Calculated properties

r²SCAN run on amorphous InGaZnO4, O atom (bonded to 1 Ga and 2 Zn; 3.82 Å from the defect) at interstitial H (charge +1; as a hydroxyl; nearest metals Zn at 2.3 Å, Zn at 2.6 Å, Zn at 2.6 Å, Zn at 2.7 Å and Ga at 2.8 Å) (remark: not checked against measurements; a learned potential made the glass; without the cell's charged background, about 0.2 eV higher per unit of positive charge; with the core hole its sign may differ) finished: initial-state O 1s binding-energy shift (relative to its element's mean in the defect-free film) = -0.67 eV, initial-state O 1s binding-energy shift (relative to the same atom without the defect) = -0.09 eV